With r2SCAN+rVV10, we obtain for alpha-Sb₂Te₃ a density of 6.33 g/cm³, an energy above competing phases of -36 meV/atom and a cohesive energy of 2.75 eV/atom. Experiment gives Sb2Te3 (R-3m) a density of 6.44 g/cm³ (298 K) and a cohesive energy of 2.53 eV per atom (heats of formation).
Calculations on YZr3O3N3 (space group I213) with DFT-r2SCAN yield a formation energy of -2.7 eV/atom.
With r2SCAN+rVV10, we obtain for CeNb2Sb4 (space group P21/m) a formation energy of -0.5 eV/atom.
Calculations on the Fe₄LuSi₂ (110) surface (space group Pnnm, No. 58) with DFT-r2SCAN yield a surface energy of 2.1 J/m2.
With DFT-r2SCAN, we obtain for Ag₃B₂ (space group P1̄, No. 2) a density of 8.60 g/cm³, an energy above competing phases of 65 meV/atom, a cohesive energy of 4.13 eV/atom and a states at Fermi level of 0.18 per eV per atom.
With r2SCANh, we obtain for Ti₂ON₂ (space group Ibca, No. 73) a net magnetic moment of 0.0 μB/atom.
Calculations on ordered In₀.₂Al₀.₈As (space group P2₁, No. 4) with r2SCAN+rVV10 yield a volume of 24 Å³/atom.
Calculations on Cs2TiO3 (space group Cmcm) with r2SCAN+U yield a theoretical band gap of 4.1 eV.
Calculations on SrI2 (space group P42/mnm) with DFT-r2SCAN yield a density of 3.84 g/cm³, an energy above competing phases of 20 meV/atom and a cohesive energy of 3.37 eV/atom. Experiment gives SrI2 (Pbca) a density of 4.55 g/cm³ and a cohesive energy of 3.23 eV per atom (heats of formation).
Calculations on NiSe₄ (space group P2/m, No. 10) with r2SCAN+rVV10 yield a volume of 22 Å³/atom.
With r2SCAN+rVV10, we obtain for WMgNa₄O₆ (space group C2/m, No. 12) a net magnetic moment of 0.0 μB/atom.
Calculations on Mo₂Sb₃P₂ (space group Pmm2, No. 25) with r2SCAN+rVV10 yield a theoretical band gap of 0.0 eV.
With DFT-PBEsol, we obtain for BeFe₂Hf₂SiH₂ (space group C2/m, No. 12) a volume of 11 Å³/atom.
With G₀W₀@HSE06 with spin-orbit coupling, we obtain for ordered Hg₀.₇₅Zn₀.₂₅Te (space group I4̄2m, No. 121) an inversion energy by G0W0 (negative if inverted) of 0.34 eV, a margin of the class by G0W0 of 0.34 eV and a lasting inversion energy by G0W0 of 0.34 eV.
Calculations on VCr₂O₅ (space group P2₁/c, No. 14) with r2SCAN+U yield a volume of 10 Å³/atom.
Calculations on Cr₄CoCdS₈ (space group F4̄3m, No. 216) with DFT-r2SCAN yield a net magnetic moment of 0.6 μB/atom.
Calculations on Ni₂OH₂ (space group Cmm2, No. 35) with r2SCAN+rVV10 (remark: the magnetic order is undecided) yield a largest atomic moment of 1.04 μB, a magnetisation of 0.44 T, a size of the spin polarisation at Fermi level of 74 % and a lead of parallel spins over the best other order of 0.0 meV per magnetic atom.
With DFT-PBEsol, we obtain for Sn₂SrAs₂ (space group R3̄m, No. 166) a shear modulus of 32 GPa and a Young's modulus of 79 GPa.
With DFT-r2SCAN, we obtain for AgPdFe₂ (space group P4/nmm, No. 129) a formation energy of -0.1 eV/atom.
With r2SCAN+U, we obtain for ScFeZn₂O₅ (space group P6₃/mmc, No. 194) a gain of a spin spiral over the lowest collinear order of 14.7 meV per magnetic atom, a twist of the spin spiral of 733 ° per nm, a period of the spin spiral of 5 Å and an angle from collinear of the spiral's nearest spins that turn of 60 °.
With r2SCAN+U, we obtain for In₈Fe₃MnCu₄O₂₀ (space group Pmm2, No. 25) a density of 6.24 g/cm³ and an energy above competing phases of 11 meV/atom.
Calculations on Mn₃V₂Ge (space group Cmmm, No. 65) with r2SCAN+DMFT at 600 K with a fixed double counting, paramagnetic yield a paramagnet's gap by DMFT of 0.0 eV, a largest instantaneous local moment along one axis by DMFT of 2.08 μB and a paramagnet's largest lasting local moment along one axis by DMFT of 0.70 μB.
Calculations on GaCO₃F (space group C222₁, No. 20) with r2SCAN+rVV10 yield a volume of 9 Å³/atom.
Calculations on IrAu₂Pt₂O₅ (space group Pmn2₁, No. 31) (nonmagnetic calculation) with DFT-r2SCAN yield a volume of 13 Å³/atom.